Calculated properties

According to PBE+D3(BJ), neutral interstitial hydrogen ($\mathrm{H_{i}}$) in 1T-titanium diselenide (27-atom cell) has a largest host-atom relaxation distance of 0.142 Å.
According to PBE+D3(BJ), a neutral Se interstitial in Al4Se3S [P3m1] (32-atom cell) has a largest host-atom relaxation distance of 0.861 Å.
At the PBEsol level, neutral interstitial oxygen ($\mathrm{O_{i}}$) in w-aluminum nitride (48-atom cell) shows a largest host-atom relaxation distance of 0.542 Å.
According to PBE, a neutral cesium self-interstitial ($\mathrm{Cs_{i}}$) in elpasolite cesium silver antimony chloride (30-atom cell) has a largest host-atom relaxation distance of 1.923 Å.
According to PBEsol, a neutral phosphorus self-interstitial ($\mathrm{P_{i}}$) in trigonal GaAl$_2$PAs$_2$ [P3m1] (24-atom cell) has a largest host-atom relaxation distance of 1.103 Å.
According to r²SCAN, a neutral Cu interstitial in cubic perovskite CsCdF3 [Pm-3m] (40-atom cell) has a largest host-atom relaxation distance of 0.435 Å.
At the PBEsol level, a neutral Al-on-P antisite (next to 1 B) in Al6GaBP8 [I-4m2] (32-atom cell) shows a largest host-atom relaxation distance of 0.262 Å.
According to PBEsol, a neutral N interstitial in NbC [I4/mmm] (under +1.6% of biaxial strain in the (001) plane, 32-atom cell) has a largest host-atom relaxation distance of 0.236 Å.
According to PBE, a neutral nitrogen self-interstitial ($\mathrm{N_{i}}$) in β-silicon nitride (28-atom cell) has a largest host-atom relaxation distance of 0.803 Å.
According to PBEsol, a neutral B interstitial in Cr2S3 [R-3] (30-atom cell) has a largest host-atom relaxation distance of 0.509 Å.
At the PBE level, neutral interstitial carbon ($\mathrm{C_{i}}$) in hexagonal manganese diboride [P6/mmm] (24-atom cell) (remark: not the ground state) shows a largest host-atom relaxation distance of 0.355 Å.
At the PBEsol level, a neutral tin self-interstitial ($\mathrm{Sn_{i}}$) in triclinic ordered Si$_{0.5}$Sn$_{0.5}$ [P1] (24-atom cell) shows a largest host-atom relaxation distance of 2.502 Å.
At the PBEsol level, a neutral H interstitial in Sc5InN6 [Cmmm] (24-atom cell) shows a largest host-atom relaxation distance of 0.142 Å.
According to PBE, a neutral Se interstitial in Mg2Cd3Hg3Se8 [P222] (32-atom cell) has a largest host-atom relaxation distance of 1.044 Å.
At the r²SCAN level, a neutral germanium vacancy defect ($\mathrm{Vac_{Ge}}$) in orthorhombic MgGeCS [Pmm2] (32-atom cell) shows a largest host-atom relaxation distance of 0.330 Å.
According to PBE, a neutral Cd interstitial in Mg5Cd [C2/m] (36-atom cell) has a largest host-atom relaxation distance of 2.390 Å.
At the rev-vdW-DF2 level, neutral interstitial oxygen ($\mathrm{O_{i}}$) in rhombohedral graphite (carbon) (32-atom cell) shows a largest host-atom relaxation distance of 0.184 Å.
At the PBE+D3(BJ) level, neutral interstitial fluorine ($\mathrm{F_{i}}$) in hexagonal vanadium disulfide [P6$_3$/mmc] (24-atom cell) shows a largest host-atom relaxation distance of 0.537 Å.
According to PBEsol, a neutral silicon self-interstitial ($\mathrm{Si_{i}}$) in monoclinic SnSi$_{13}$ [Cm] (42-atom cell) has a largest host-atom relaxation distance of 1.286 Å.
At the PBEsol level, a neutral O interstitial in FeB-type HfSi [Pnma] (32-atom cell) shows a largest host-atom relaxation distance of 0.152 Å.
At the PBE level, neutral Ca_i in CaPbB4C4 [I422, No. 97] (cell size N_atoms = 40) shows a largest host-atom relaxation distance of 0.332 Å.
According to r²SCAN, neutral interstitial helium ($\mathrm{He_{i}}$) in monoclinic aluminum selenide [Cc] (30-atom cell) has a largest host-atom relaxation distance of 0.212 Å.
According to PBEsol, a neutral B interstitial in MnS [R-3m] (28-atom cell) has a largest host-atom relaxation distance of 1.543 Å.
According to PBEsol, neutral interstitial oxygen ($\mathrm{O_{i}}$) in hexagonal rhodium metal [P6$_3$/mmc] (36-atom cell) has a largest host-atom relaxation distance of 0.305 Å.